Simulation summary

tetragonal HfMnPt₂ [P4/mmm, No. 123] | DFT (r2SCAN) | N(E_F) including spin-orbit coupling: 0.44 per eV per atom | cohesive energy with SOC: 5.79 eV atom⁻¹
CaYRh2In4 [Amm2] | DFT (r2SCAN) | absorption cross section per particle volume (C_abs/V) for a small sphere immersed in water, 400 to 700 nm: 18 μm²/μm³ | absorption cross section per particle volume (C_abs/V) for a small sphere immersed in water, 700 to 1350 nm: 6.4 μm²/μm³